Simulation summary

formula & case & method & remark & energy with respect to the bulk monoclinic (P21/c) phase and isolated H₂O at 0 K [meV per cation] \\
\hline
isolated slab with 8 metal-atom layers built from bulk P21/c Hf₀.₅Zr₀.₅O₂ in the (1̄01) orientation & Hf planes alternating with Zr planes, H₂O coverage: 4 per 35 Å² cell on each face & r2SCAN+rVV10 & not checked against measurements & -171.9 \\
isolated slab with 8 metal-atom layers built from bulk P21/c HfO₂ in the (1̄01) orientation & 1 H₂O(ads) per side per cell, cell area 35 Å² & one-shot HSE06 on r2SCAN+rVV10 orbitals and geometries & not checked against measurements & 169.9 \\
isolated slab with 6 metal-atom layers built from bulk P21/c ZrO₂ in the (001) orientation & 2 H₂O(ads) per side per cell, cell area 27 Å² & PBEsol on r2SCAN+rVV10 geometries & not checked against measurements & -38.2 \\